| Crystal | System | Theory | Remark | Bare-substrate work function [eV] |
|---|---|---|---|---|
| bare Mo(110) | ordered monolayer of the phosphonic acid C18H39O3P (R-PO(OH)2 → RPO3H* + ½ H2, R = octadecyl), 4.09 molecules per nm², 2 per cell | optB88-vdW on rev-vdW-DF2 geometries | not checked against measurements; noisy by about 0.05 eV | 4.85 |
| bare Cu(100) | ordered monolayer of the phosphonic acid C18H39O3P (R-PO(OH)2 → RPO3H* + ½ H2, R = octadecyl), 5.26 molecules per nm², 2 per cell | rev-vdW-DF2 | not checked against measurements | 4.82 |
| bare (0001)-oriented ruthenium surface | ordered monolayer of the thiol C10H5F17S (R-SH → RS* + ½ H2, R = 1H,1H,2H,2H-perfluorodecyl), molecular coverage 2.27 nm⁻², 1 per periodic cell | optB88-vdW on rev-vdW-DF2 geometries | not checked against measurements; noisy by about 0.05 eV | 5.32 |
| bare (111)-oriented gold surface | ordered monolayer of the thiol C11H25NS (R-SH → RS* + ½ H2, R = 11-aminoundecyl), molecular coverage 5.49 nm⁻², 2 per periodic cell | rev-vdW-DF2 | not checked against measurements; without the herringbone reconstruction | 5.47 |
| bare TiN(100) | ordered monolayer of the carboxylic acid C11H5F17O2 (R-COOH → RCOO* + ½ H2, R = 1H,1H,2H,2H-perfluorodecyl), 2.8 molecules per nm², 1 per cell | optB88-vdW on rev-vdW-DF2 geometries | not checked against measurements; noisy by about 0.05 eV | 3.20 |